formula; system; functional; remark; result
AlN(10-10), with one NH2 on each top Al and one H on each top N; "surface N atom (bonded to 2 H and Al, and to Zr of the adsorbate; 0.1 Å above the adsorbate-free surface's top heavy atom; one of 2 alike) beside intact adsorbed ZrCl4, coverage 1.08 per nm²"; PBEsol ΔSCF on r2SCAN+rVV10 geometries; its lab check passed, but had no case like this; "binding energy Eb of the nitrogen 1s level with respect to the vacuum level of the surface without adsorbates (calibrated to one measured line) 402.55 eV; ΔBE(N 1s) vs. the substrate peak 1.61 eV"
bare (0001) β-Si₃N₄; "surface N atom (bonded to 2 Si, and to Si of the adsorbate; 0.2 Å below the adsorbate-free surface's top heavy atom) beside reacted SiF4 (split into F3Si (on N and Si) and F (on Si)), θ = 0.67 nm⁻²"; PBEsol ΔSCF on r2SCAN+rVV10 geometries; "its lab check passed, but had no case like this; the surface is metastable, as it has a lower form; other products may be lower"; "binding energy Eb of the nitrogen 1s level with respect to the vacuum level of the surface without adsorbates (calibrated to one measured line) 404.28 eV; ΔBE(N 1s) vs. the substrate peak 1.47 eV"
dimerized Si(100) (2×1) with a monolayer of F, one on each dimer atom; "N atom (in C9H17HfN2; bonded to 2 C and Hf; one of 2 alike) of reacted HfCp(NMe2)3 (split into C9H17FHfN2 (with F from the slab, with no bond to the surface) and C2H6N (on Si)), θ = 0.85 nm⁻²"; PBEsol ΔSCF on r2SCAN+rVV10 geometries; "its lab check passed, but had no case like this; other products may be lower"; binding energy Eb of the nitrogen 1s level with respect to the vacuum level of the surface without adsorbates (calibrated to one measured line) 403.60 eV
SiO₂(101) (α-cristobalite, 4.9 F nm⁻²); "N atom (in C2H6N; bonded to 2 C, and to Si of the surface) of reacted ZrCp(NMe2)3 (split into C9H17FN2Zr (with F from the slab, with no bond to the surface) and C2H6N (on Si)), θ = 0.61 nm⁻²"; PBEsol ΔSCF on r2SCAN+rVV10 geometries; "its lab check passed, but had no case like this; other products may be lower"; binding energy Eb of the nitrogen 1s level with respect to the vacuum level of the surface without adsorbates (calibrated to one measured line) 404.64 eV
GaN(101̄0) slab with each top Ga terminated by a single NH₂ and each top N by a single H; "surface N atom (bonded to 2 H and Ga, and to Ga of the adsorbate; donating 2 H bonds to N; level with the adsorbate-free surface's top heavy atom) beside the adsorbed product of the step N-GaMe2* + NH3 → N-GaMe(NH2)* + CH4 (earlier: GaMe3 binds at N-H and loses Me as CH4), θ = 1.01 nm⁻²"; PBEsol ΔSCF on r2SCAN+rVV10 geometries; "its lab check passed, but had no case like this; the product may have lower forms"; "binding energy Eb of the nitrogen 1s level with respect to the vacuum level of the surface without adsorbates (calibrated to one measured line) 402.59 eV; ΔBE(N 1s) vs. the substrate peak 1.36 eV"
hydroxylated monoclinic HfO₂(1̄11) surface (2.3 terminal OH/nm², 2.3 bridging OH/nm²); "N atom (in C4H13N2OSn; bonded to 2 C and Sn, and to Hf of the surface) of the adsorbed product of the step O-Sn(NMe2)3* + H2O → O-Sn(NMe2)2(OH)* + HNMe2 (earlier: Sn(NMe2)4 binds at O-H and loses NMe2 as HNMe2), θ = 0.76 nm⁻²"; PBEsol ΔSCF on r2SCAN+rVV10 geometries; "its lab check passed, but had no case like this; the product may have lower forms"; binding energy Eb of the nitrogen 1s level with respect to the vacuum level of the surface without adsorbates (calibrated to one measured line) 403.61 eV